Task: estimate the the Bethe-Salpeter equation for an X-ray absorption spectrum (on r²SCAN's bands) result for CuBe2GaTe4 [I-42m].
Answer: BSE-calculated cross-section σ at the first peak of the beryllium K-edge NEXAFS spectrum 9.00 Mb